formula	space group	case	method	remark	potential energy over the perfect crystal's (at the trajectory's highest frame) [eV]
Si3N4	-	recoiling Si atom, β-Si3N4 structure, bonded to 4 N, 182-atom cell at 0 K, kicked along [0.23 0.03 -0.26 1], 60° from pointing at a bonded neighbour, on a line that passes 1.2 Å from the N atom 3.4 Å ahead, one trajectory after a recoil of 35.7 eV	HSE06 on r2SCAN geometries	not checked against measurements	28.88
gallium mononitride (GaN)	P6$_3$mc, no. 186	Ga primary knock-on atom (PKA), WZ, PKA coordinated by 4 N, 192 atoms, 0 K, recoil ≈3° off a bond axis and away from that neighbor, 67° to a PKA→bonded neighbor vector, 72° to c, impact parameter b = 1.3 Å for Ga 4.3 Å downrange, single run, E$_{PKA}$ = 24.8 eV	HSE06 on r2SCAN geometries	not checked against measurements	19.76
magnesium monoxide (MgO)	Fm$\bar{3}$m, no. 225	Mg primary knock-on atom (PKA), 184-atom simulation box at 0 K, one trajectory at recoil energy 97.2 eV, 6 bonded O neighbours, knock-on along [-0.1 0.11 -1] at 8° to the direction towards one of them, O atom 2.1 Å forward along the recoil axis and 0.3 Å off it	PBEsol on r2SCAN geometries	not checked against measurements	64.11
Ge	Fd-3m	recoiling Ge atom, bonded to 4 Ge, 144-atom cell at 0 K, kicked along [-1 -0.52 -0.09], 43° from pointing at a bonded neighbour, on a line that passes 1.2 Å from the Ge atom 3.8 Å ahead, one trajectory after a recoil of 17.2 eV	PBEsol on r2SCAN geometries	not checked against measurements	12.32